Computed values

aluminum nitride (AlN), Ti_Al-Ca_Al associate, charge -1, spin 1/2, about Cs symmetry, nucleus: N with 3 Al at 1.86 to 1.87 Å and 1 Ti at 2.05 Å, 2.05 Å from the atom with the most spin / HSE06 hybrid DFT (remark: the sign means little, as η is near 1) / ¹⁴N NQCC: 0.37 MHz / asymmetry of the EFG tensor: 0.93